Simulation summary

## tetragonal Ru2Ge3 (space group P-4c2), biaxially strained by -0.75% in the (001) plane
LDA results
calculated smallest direct gap: 0.394 eV
expt.: unstrained Ru2Ge3 (tetragonal (high-temperature), P-4c2): band gap = 0.34 eV (high-temperature phase, from resistivity, resistivity vs temperature)